Simulation summary

We ran optB88-vdW on Nb$_{2}$S$_{3}$Se$_{3}$Ta in P3m1, #156 and found that its electronic DOS in a window of about ±0.2 eV centered on the Fermi energy is 0.642 states/eV per atom.
When CuIn$_{3}$La$_{3}$Pt$_{2}$ in P-62m, #189 is calculated with r2SCAN+D3(BJ)-ATM, the electronic DOS in a window of about ±0.2 eV centered on the Fermi energy is 0.567 states/eV per atom.
We ran LAK on dinickel silicide (Ni$_{2}$Si) in P6$_{3}$/mmc, #194 (fixed Pt$_{2}$Si cell) and found that its electronic DOS in a window of about ±0.2 eV centered on the Fermi energy is 0.513 states/eV per atom, its electron spin polarization in an energy window around E$_{F}$ is -19.08 % and its maximum spin magnetic moment on a single atom is 0.387 μ_B.
We ran BEEF-vdW on CaCo$_{2}$O$_{3}$ in Cmmm, #65 and found that its electronic DOS in a window of about ±0.2 eV centered on the Fermi energy is 1.000 states/eV per atom, its electron spin polarization in an energy window around E$_{F}$ is -72.60 % and its maximum spin magnetic moment on a single atom is 1.523 μ_B.
When MnFeZrGe2 in I-4m2 (at 1.5 GPa) is calculated with LDA, the electronic DOS in a window of about ±0.2 eV centered on the Fermi energy is 0.699 states/eV per atom, the electron spin polarization in an energy window around E$_{F}$ is -33.43 % and the maximum spin magnetic moment on a single atom is 2.145 μ_B.
We ran vdW-DF-cx on Ti2WFe3 in P4/mmm and found that its electronic DOS in a window of about ±0.2 eV centered on the Fermi energy is 0.744 states/eV per atom, its electron spin polarization in an energy window around E$_{F}$ is 62.22 % and its maximum spin magnetic moment on a single atom is 1.106 μ_B.
When Au$_{2}$Ga$_{2}$LuMg$_{2}$ in R-3m, #166 is calculated with vdW-DF-cx, the electronic DOS in a window of about ±0.2 eV centered on the Fermi energy is 0.434 states/eV per atom.
When titanium sesquisulfide (Ti$_{2}$S$_{3}$) in R-3, #148 (uniaxial strain ε = -1.5% along [11-20]) is calculated with BEEF-vdW, the electronic DOS in a window of about ±0.2 eV centered on the Fermi energy is 0.640 states/eV per atom.
We ran MS-B86bl on NdCu2GeP in I4mm and found that its electronic DOS in a window of about ±0.2 eV centered on the Fermi energy is 0.738 states/eV per atom, its electron spin polarization in an energy window around E$_{F}$ is 73.71 % and its maximum spin magnetic moment on a single atom is 2.915 μ_B.
We ran HISS+SOC on Au$_{4}$Ge in I4/m, #87 (fixed Au$_{4}$Sn cell) and found that its electronic DOS in a window of about ±0.2 eV centered on the Fermi energy is 0.290 states/eV per atom.
We ran HSE on NiIr2Se4 in C2/m (-1.6% uniaxial strain along [001]) and found that its electronic DOS in a window of about ±0.2 eV centered on the Fermi energy is 0.464 states/eV per atom.
We ran HSE on CuCo in Pmma and found that its electronic DOS in a window of about ±0.2 eV centered on the Fermi energy is 0.228 states/eV per atom, its electron spin polarization in an energy window around E$_{F}$ is -2.39 % and its maximum spin magnetic moment on a single atom is 2.282 μ_B.
We ran MS0 on HfIr$_{3}$Y$_{2}$ in P4/mmm, #123 and found that its electronic DOS in a window of about ±0.2 eV centered on the Fermi energy is 0.406 states/eV per atom.
When AlC$_{2}$Nb$_{4}$Ru in P-6m2, #187 is calculated with MS1, the electronic DOS in a window of about ±0.2 eV centered on the Fermi energy is 0.455 states/eV per atom.
We ran GGA-PBEsol on AgF$_{5}$Hg in Immm, #71 and found that its electronic DOS in a window of about ±0.2 eV centered on the Fermi energy is 0.383 states/eV per atom.
When Al$_{4}$Co$_{5}$ in I4/mmm, #139 is calculated with r²SCAN (remark: doubtful: the cells may be in different spin or electronic states, so their differences needn't come from the stated change), the electronic DOS in a window of about ±0.2 eV centered on the Fermi energy is 0.522 states/eV per atom, the electron spin polarization in an energy window around E$_{F}$ is -24.05 % and the maximum spin magnetic moment on a single atom is 1.428 μ_B.
We ran LDA on SrRu2Ge2 in I4/mmm and found that its electronic DOS in a window of about ±0.2 eV centered on the Fermi energy is 0.512 states/eV per atom.
We ran HSE on GeSiSn in P-3m1, #164 and found that its electronic DOS in a window of about ±0.2 eV centered on the Fermi energy is 0.116 states/eV per atom.
We ran HISS on Al$_{4}$RhScSn in P4/mmm, #123 and found that its electronic DOS in a window of about ±0.2 eV centered on the Fermi energy is 0.233 states/eV per atom.
We ran WC on VRh in Cmmm (-2% biaxial strain in the (001) plane) and found that its electronic DOS in a window of about ±0.2 eV centered on the Fermi energy is 0.747 states/eV per atom and its avg. Fermi velocity v$_{F}$ is 2.635 10⁵ m/s.
We ran r²SCAN on Nb$_{2}$Ti$_{3}$V$_{4}$ in P-3m1, #164 and found that its electronic DOS in a window of about ±0.2 eV centered on the Fermi energy is 1.229 states/eV per atom, its G$_{Hill}$ is 46.77 GPa, its E$_{Hill}$ is 127.2 GPa, its C$_{11}$ is 224.8 GPa, its C$_{12}$ is 93.37 GPa and its C$_{13}$ is 129.9 GPa.
When Cu6Si in P4/mmm is calculated with r²SCAN, the electronic DOS in a window of about ±0.2 eV centered on the Fermi energy is 0.277 states/eV per atom, the C$_{11}$ is 231.8 GPa, the C$_{12}$ is 45.73 GPa, the C$_{13}$ is 149.8 GPa, the C$_{33}$ is 161.5 GPa and the C$_{44}$ is 61.83 GPa.
We ran r²SCAN on Pd$_{7}$Ta in Fm-3m, #225 and found that its electronic DOS in a window of about ±0.2 eV centered on the Fermi energy is 0.738 states/eV per atom.
We ran HISS on C$_{2}$Cr$_{3}$HfN$_{2}$ in R-3m, #166 (remark: not the ground state) and found that its electronic DOS in a window of about ±0.2 eV centered on the Fermi energy is 0.210 states/eV per atom, its electron spin polarization in an energy window around E$_{F}$ is 88.85 % and its maximum spin magnetic moment on a single atom is 2.760 μ_B.